* SSeSn, sheet: MS0 (remark: doubtful: the cell isn't fully relaxed) electron affinity 5.08 eV
* (11-20)-oriented trigonal Pb2SeSnTe2 surface [P3m1], 6.7 Å thick: GGA-PBEsol electron affinity 4.07 eV
* Ga2AlPAs2 [Imm2], (010) surface, 17.8 Å film: HLE16 electron affinity 4.56 eV
* PtS2Se2Sn, neutral vacancy on the Sn sublattice (VSn) in a sheet, cell size N_atoms = 36: r2SCAN+D3(BJ)-ATM (remark: doubtful) electron affinity 4.84 eV
* monoclinic HfSe3Sn [P21/m], sheet, 2-layer slab: HSE06 hybrid DFT electron affinity 4.65 eV
* Cu2S3Zr, sheet: GAM electron affinity 4.55 eV
* CrPO5, sheet: mBEEF electron affinity 6.24 eV
* trigonal Hf2S6Sn [P-31m], sheet, 3-layer slab: r2SCAN+rVV10 electron affinity 5.79 eV
* (010)-oriented monoclinic AlAsGa2Te3 surface [Cm], 10.2 Å thick: HSE06 hybrid DFT electron affinity 3.99 eV
* (11-20)-oriented rhombohedral BaLaNO surface [R3m], 5.7 Å thick: HISS electron affinity 1.15 eV
* (11-20)-oriented trigonal Cs2F6Pb surface [P-3m1], 12.8 Å thick: GAM electron affinity 4.24 eV
* (010)-oriented monoclinic O3RuTi surface [P21/m], 11.0 Å thick: GGA-PBEsol electron affinity 4.11 eV